Calculated properties

- rock salt AgCl (space group Fm$\bar{3}$m, cubic), (001) slab, thickness t = 16.3 Å: r2SCAN ionization potential 5.69 eV; vs experimental value: AgCl (Fm-3m): ionisation energy = 6 eV (photoemission threshold)
- PbSnSSe (space group R3m), (11-20) surface, 6.4 Å film: r2SCAN ionization potential 4.46 eV
- scheelite-type WCaO$_{4}$, (001) slab, thickness t = 5.8 Å: PBEsol ionization potential 7.37 eV
- BN, Si$_{\mathrm{N}}$ in a sheet, 1 out of 16: PBEsol (remark: doubtful) ionization potential 5.33 eV